DFT results

[rev-vdW-DF2] B in place of one N atom 0.8 Å below the N-terminated ε-TaN(10-11) surface: height of B above the clean surface's top atoms = -0.53 Å, displacement of B from the lattice site = 0.36 Å, distance from B to the nearest Ta = 2.17 Å, Bader charge of B = -1.23 e, largest displacement of a host atom = 0.18 Å
[rev-vdW-DF2] single boron atom substituted into the copper lattice 1.2 Å beneath the (110) face, B does not stay on-site when relaxed (remark: a whole plane shifted sideways, so it may depend on the slab's size): height of B above the clean surface's top atoms = -0.20 Å, displacement of B from the lattice site = 1.19 Å, distance from B to the nearest Cu = 2.05 Å, Bader charge of B = -0.12 e, largest displacement of a host atom = 0.66 Å
[rev-vdW-DF2] substitutional B at the Co site 4.1 Å below the Al/Co-terminated CoAl(110) surface (remark: run without spin, though it may be magnetic): height of B above the clean surface's top atoms = -3.69 Å, displacement of B from the lattice site = 0.58 Å, distance from B to the nearest Al = 2.16 Å, distance from B to the nearest Co = 2.42 Å, Bader charge of B = -1.48 e, largest displacement of a host atom = 0.26 Å
[rev-vdW-DF2] substitutional B at the Ta site 1.2 Å below the Si-terminated TaSi2(10-12) surface, B shifts off the site during geometry optimization (remark: metastable, as the impurity lies over 1 eV lower away from the site): height of B above the clean surface's top atoms = -1.70 Å, displacement of B from the lattice site = 1.11 Å, distance from B to the nearest Si = 2.01 Å, distance from B to the nearest Ta = 2.42 Å, Bader charge of B = -0.94 e, largest displacement of a host atom = 0.64 Å
[rev-vdW-DF2] interstitial B atom beneath the CoSi2(111) surface with Si termination, B areal density 2.0 nm⁻², energetically preferred site between 2.58 and 5.16 Å deep: height of B above the clean surface's top atoms = -4.11 Å, distance from B to the nearest Si = 1.89 Å, distance from B to the nearest Co = 2.08 Å, Bader charge of B = -0.83 e
[rev-vdW-DF2] B in place of one Si atom in the top plane of the Mo/Si-terminated tetragonal MoSi2(110) surface, B relaxes off the site: height of B above the clean surface's top atoms = -0.98 Å, displacement of B from the lattice site = 1.62 Å, distance from B to the nearest Si = 2.00 Å, distance from B to the nearest Mo = 2.30 Å, Bader charge of B = -1.38 e, largest displacement of a host atom = 0.39 Å
[rev-vdW-DF2] B in place of one Si atom 0.7 Å below the Si/Ti-terminated TiSi(210) surface, axes b < c < a: height of B above the clean surface's top atoms = -1.01 Å, displacement of B from the lattice site = 0.35 Å, distance from B to the nearest Si = 2.17 Å, distance from B to the nearest Ti = 2.47 Å, Bader charge of B = -1.41 e, largest displacement of a host atom = 0.24 Å
[rev-vdW-DF2] B in place of one Ni atom 0.7 Å below the Si-terminated NiSi2(111) surface: height of B above the clean surface's top atoms = -0.94 Å, displacement of B from the lattice site = 0.22 Å, distance from B to the nearest Si = 2.11 Å, Bader charge of B = -1.14 e, largest displacement of a host atom = 0.08 Å